Task: estimate the r2SCAN+rVV10 result for TaSb₃S₈ (R3̄m).
Answer: layer thickness between outermost atomic planes 3.09 angstrom, monolayer strain on release from the crystal 0.0 %, bulk interlayer spacing 5.93 angstrom and shortest interlayer contact 3.58 angstrom

Q: What does r2SCAN+rVV10 give for KC₆HO₄Cl₂·2H₂O (P2₁/c)?
A: The layer thickness between outermost atomic planes is 9.67 angstrom, the bulk interlayer spacing is 9.73 angstrom and the shortest interlayer contact is 1.65 angstrom.

Task: estimate the r2SCAN+rVV10 result for La2C (Cmce).
Answer: layer thickness between outermost atomic planes 2.90 angstrom, bulk interlayer spacing 6.88 angstrom and shortest interlayer contact 4.39 angstrom

Q: What does r2SCAN+rVV10 give for Ta2CTeSe (P3m1)?
A: The layer thickness between outermost atomic planes is 6.03 angstrom, the monolayer strain on release from the crystal is 0.0 %, the bulk interlayer spacing is 9.38 angstrom and the shortest interlayer contact is 3.87 angstrom.

Q: What does r2SCAN+rVV10 give for GeSiSe₃ (P3̄1m)?
A: The layer thickness between outermost atomic planes is 3.51 angstrom, the monolayer strain on release from the crystal is -0.2 %, the bulk interlayer spacing is 6.65 angstrom and the shortest interlayer contact is 3.72 angstrom.

Q: What does r2SCAN+rVV10 give for Sr2GaO3Br (P4/nmm)?
A: The layer thickness between outermost atomic planes is 12.81 angstrom, the monolayer strain on release from the crystal is -0.2 %, the bulk interlayer spacing is 15.37 angstrom and the shortest interlayer contact is 3.82 angstrom.

Task: estimate the r2SCAN+U+rVV10 result for CoSeO₃·H₂O (P2₁/c).
Answer: layer thickness between outermost atomic planes 3.88 angstrom, bulk interlayer spacing 6.41 angstrom and shortest interlayer contact 3.02 angstrom

Q: What does r2SCAN+rVV10 give for C3H6CdO6 (C2/c)?
A: The layer thickness between outermost atomic planes is 6.67 angstrom, the monolayer strain on release from the crystal is -5.2 %, the bulk interlayer spacing is 5.76 angstrom and the shortest interlayer contact is 1.74 angstrom.